Simulation summary

| crystal | symmetry | method | density of states within about 0.2 eV of the Fermi energy [states/eV per atom] | mean Fermi velocity ⟨vF⟩ [10⁵ m/s] | relative energy vs. the P63/mmc polymorph [meV per atom] |
|---|---|---|---|---|---|
| V₂AlC | R3m | PBEsol | 0.534 | 3.190 | 11.91 |